Calculated properties

crystal; space group; case; method; result
cobalt monosilicide; No. 225; -; GGA-PBEsol; "electronic DOS in a window of about ±0.2 eV centered on the Fermi energy 0.735 states/eV per atom; average Fermi velocity 4.365 10⁵ m/s; total energy with respect to the P213 structure 762.2 meV per atom"
cupric oxide; No. 131; +1% equibiaxial strain in (001); LDA; "electronic DOS in a window of about ±0.2 eV centered on the Fermi energy 0.532 states/eV per atom; average Fermi velocity 3.105 10⁵ m/s; elastic strain energy 1.393 meV per atom; average in-plane normal stress (+ tensile, − compressive) 2.086 GPa"
Co2FeMnNi4; No. 25; +4.5% shear deformation between [010] and [001]; r²SCAN; "electronic DOS in a window of about ±0.2 eV centered on the Fermi energy 0.612 states/eV per atom; spin polarisation near the Fermi level -53.78 %; largest atomic spin magnetic moment 3.395 μB"
AlBi2O6Ti; No. 87; under 12 GPa; GGA-PBE; electronic DOS in a window of about ±0.2 eV centered on the Fermi energy 0.313 states/eV per atom
AuLi4; No. 166; -; SCAN; electronic DOS in a window of about ±0.2 eV centered on the Fermi energy 0.367 states/eV per atom
MoN2Nb; No. 44; -1.5% equibiaxial strain in (001); GGA-PBEsol; "electronic DOS in a window of about ±0.2 eV centered on the Fermi energy 0.357 states/eV per atom; elastic strain energy 12.04 meV per atom; average in-plane normal stress (+ tensile, − compressive) -12.55 GPa"
CuPdSn2; No. 58; -; WC; electronic DOS in a window of about ±0.2 eV centered on the Fermi energy 0.354 states/eV per atom
GaIn2Sb3; No. 156; -; r²SCAN+D4; electronic DOS in a window of about ±0.2 eV centered on the Fermi energy 0.022 states/eV per atom
Cu6Ir3Pt; No. 187; -1.2% equibiaxial strain in (0001); GGA-PBEsol; "electronic DOS in a window of about ±0.2 eV centered on the Fermi energy 0.917 states/eV per atom; average in-plane normal stress (+ tensile, − compressive) -6.079 GPa"
Sn5GeSi2; Cm; -; r²SCAN+D3(BJ); electronic DOS in a window of about ±0.2 eV centered on the Fermi energy 0.012 states/eV per atom
RuNi3CuAl5; P4mm; +1.2% shear strain between [100] and [001]; GGA-PBEsol; "electronic DOS in a window of about ±0.2 eV centered on the Fermi energy 0.329 states/eV per atom; elastic strain energy 0.594 meV per atom; shearing stress 1.323 GPa"
AsIn2Sb; No. 8; -; r²SCAN; electronic DOS in a window of about ±0.2 eV centered on the Fermi energy 0.396 states/eV per atom